Computed values

| formula | space group | case | method | remark | result |
|---|---|---|---|---|---|
| MoW2Si6 | Fmmm, orthorhombic | Zr dopant on a W site (ZrW), substituted fraction x = 1/6 | GGA-PBE | - | ΔE_sub 0.3 eV |
| PtIrSi2 | P2_1/m, monoclinic | Ag dopant on an Ir site (AgIr), substituted fraction x = 1/8 | GGA-PBE | - | density of states N(E) averaged over approximately E_F ± 0.4 eV 0.187 states/eV per atom |
| TlCr2 (100) | I4/mmm, tetragonal | 6.1-Å-thick slab | GGA-PBE | doubtful: it includes the strain energy of another functional's geometry | surface energy per unit area 0.8 J m⁻² |
| B3AlP2As2 (010) | Cm, monoclinic | 6.8-Å-thick slab | PET-OMat-S+D3(BJ) (machine-learned potential) | - | surface energy per unit area 1.2 J m⁻² |
| ZrSe3 | P2_1/m, monoclinic | two-dimensional (2D) nanosheet, 1L | SevenNet-l3i5 (machine-learned potential) | doubtful: it includes the strain energy of another functional's geometry | ΔE_f -1.0 eV atom⁻¹ |
| HfTiO4 | I41/amd | (110) surface, 4.8 Å film | PET-OMAD-S (machine-learned potential) | - | surface energy per unit area 1.0 J m⁻² |
| L12 Fe3Pt | Pm-3m | (111) surface, 8.6 Å film | GGA-PBE | - | average nearest-neighbour interatomic distance 2.616 Å; slab thickness d between the centres of the outermost atoms 6.468 Å; min. internuclear distance 2.593 Å |
| CaFI (11-20) | P6_3/mmc, hexagonal | 8.3-Å-thick slab | LDA | doubtful: it includes the strain energy of another functional's geometry | surface energy per unit area 0.2 J m⁻² |
| Ti2ZrPb3O9 | Pmm2, orthorhombic | N dopant on an O site (NO) (site 2 of 6), doped with 5.56% nitrogen | GGA-PBEsol | doubtful: the moment doesn't fit the electron count, so bands are partly filled on this k-mesh | total magnetic moment per cell 0.815 μ_B; maximum local spin moment 0.348 μ_B |
| PtMg2Li (110) | Fm-3m, cubic | 6.8-Å-thick slab | GGA-PBE | - | density of states N(E) averaged over approximately E_F ± 0.2 eV 0.448 states/eV per atom |
| ilmenite TiMgO3 (0001) | - | 18.5-Å-thick slab | r²SCAN | - | E_vac − E_CBM 2.0 eV |
| CrSBr | Pmmn, orthorhombic | two-dimensional (2D) nanosheet, 1L | rVV10 | - | maximum local spin moment 2.691 μ_B |
| PbSi5C6 | Cm, monoclinic | Ga dopant on a Si site (GaSi) (site 3 of 5), substituted fraction x = 1/10 | GFN1-xTB (tight binding) | - | theoretical largest energy gap near the Fermi level 1.844 eV; theoretical energy of the lowest unoccupied state relative to the highest occupied state 0.000 eV |
| ordered Si0.5Sn0.25Ge0.25 | P4/mmm, tetragonal | - | PET-OMAD-S (machine-learned potential) | - | Debye temperature from elastic constants 305.3 K |
| Sn5C4Ge | Cm | - | r²SCAN | - | density of states N(E) averaged over approximately E_F ± 0.4 eV 0.159 states/eV per atom |
| Rh3Fe3Si2Ge | P-6, hexagonal | - | GGA-PBEsol | - | crystallographic density D_x 8.457 g/cm³; average nearest-neighbour interatomic distance 2.416 Å; unit-cell parameter a 6.336 Å; c-axis lattice parameter 3.417 Å; average distance d_avg from Ge to the 9 nearest atoms 2.558 Å; average distance d_avg from Si to the 9 nearest atoms 2.450 Å |